Computed values

MnAl7Nb8O31F in #1 by r2SCAN → bulk modulus K 179 GPa
MnCo3NiAl5 in #160, (10-17) surface by r2SCAN → specific surface energy 2.09 J/m^2
VNiB3 in #63, (131) surface, nonmagnetic calculation by PBEsol → workfunction 4.93 eV
Hf3Ni3As4 in #220 by HSE06 → theoretical minimum vertical gap between the valence and conduction bands 1.39 eV